Relaxed structures from a DFT study of the reaction SiH3CH3* → SiH2CH3* + H* on Si-terminated CoSi2(111) precovered with 9.9 Cl per nm²

They can include metastable forms and reference structures, such as a clean host or a free molecule. Learned potentials proposed many of the starting structures, and made any amorphous part.

A slab (Cl11Co36Si72), relaxed in rev-vdW-DF2 with the first 54 atoms held:
119
Lattice="11.3475 0 0 -5.6737 9.8272 0 0 0 30" pbc="T T F"
Si 0 2.184 6
Si 3.783 2.184 6
Si 7.565 2.184 6
Si -1.891 5.46 6
Si 1.891 5.46 6
Si 5.674 5.46 6
Si -3.782 8.735 6
Si 0 8.735 6
Si 3.783 8.735 6
Co 1.891 1.092 6.772
Co 5.674 1.092 6.772
Co 9.456 1.092 6.772
Co 0 4.368 6.772
Co 3.783 4.368 6.772
Co 7.565 4.368 6.772
Co -1.891 7.643 6.772
Co 1.891 7.643 6.772
Co 5.674 7.643 6.772
Si 0 0 7.544
Si 3.783 0 7.544
Si 7.565 0 7.544
Si -1.891 3.276 7.544
Si 1.891 3.276 7.544
Si 5.674 3.276 7.544
Si -3.783 6.552 7.544
Si 0 6.552 7.544
Si 3.783 6.552 7.544
Si 1.891 1.092 9.088
Si 5.674 1.092 9.088
Si 9.456 1.092 9.088
Si 0 4.368 9.088
Si 3.783 4.368 9.088
Si 7.565 4.368 9.088
Si -1.891 7.643 9.088
Si 1.891 7.643 9.088
Si 5.674 7.643 9.088
Co 0 0 9.861
Co 3.783 0 9.861
Co 7.565 0 9.861
Co -1.891 3.276 9.861
Co 1.891 3.276 9.861
Co 5.674 3.276 9.861
Co -3.783 6.552 9.861
Co 0 6.552 9.861
Co 3.783 6.552 9.861
Si 0 2.184 10.633
Si 3.783 2.184 10.633
Si 7.565 2.184 10.633
Si -1.891 5.46 10.633
Si 1.891 5.46 10.633
Si 5.674 5.46 10.633
Si -3.782 8.735 10.633
Si 0 8.735 10.633
Si 3.783 8.735 10.633
Si -1.864 3.276 12.188
Si 1.889 3.254 12.177
Si 5.693 3.251 12.166
Si 3.783 6.548 12.159
Si -3.734 6.567 12.171
Si 0.02 6.562 12.172
Si -1.866 9.811 12.192
Si 1.893 9.793 12.184
Si 5.679 9.795 12.194
Co 7.579 2.152 12.922
Co 1.885 5.46 12.949
Co 5.71 5.47 12.878
Co 0.006 2.156 12.954
Co 3.797 2.166 12.971
Co -1.846 5.486 12.955
Co -3.749 8.729 12.986
Co 0.011 8.724 13.022
Co 3.762 8.694 12.979
Si 3.797 4.38 13.548
Si 7.6 4.364 13.607
Si 1.912 1.09 13.736
Si 9.458 1.068 13.704
Si 0.018 4.347 13.74
Si 5.691 7.639 13.691
Si 5.679 1.095 13.751
Si -1.867 7.648 13.802
Si 1.862 7.611 13.798
Si 5.705 5.41 15.124
Si 0.003 2.176 15.233
Si 7.561 2.151 15.198
Si 3.73 8.625 15.239
Si 3.796 2.155 15.313
Si -1.802 5.51 15.259
Si 1.833 5.452 15.264
Si -3.742 8.736 15.275
Si -0.015 8.759 15.321
Co 3.808 4.375 15.766
Co 7.594 4.345 15.863
Co 9.443 1.032 16.02
Co 5.686 7.604 16.006
Co 1.891 1.109 16.055
Co 5.69 1.163 16.08
Co 0.001 4.255 16.063
Co 1.808 7.588 16.231
Co -1.861 7.706 16.235
Si 9.377 3.25 16.51
Si 7.549 6.43 16.527
Si 5.65 9.77 16.462
Si 3.851 6.392 16.614
Si 2.023 3.331 16.727
Si 5.66 3.441 16.729
Si 1.931 9.76 16.708
Si 3.797 0.113 16.862
Si -0.058 7.132 17.453
Cl 0.918 0.655 18.198
Cl 6.494 0.941 18.223
Cl -0.27 5.083 18.19
Cl 9.328 0.237 18.279
Cl 2.581 6.811 18.301
Cl -2.838 7.113 18.316
Cl 5.511 7.095 18.253
Cl 2.337 3.448 18.797
Cl 5.684 3.82 18.803
Cl 3.708 0.388 18.951
Cl 0.034 7.851 19.448
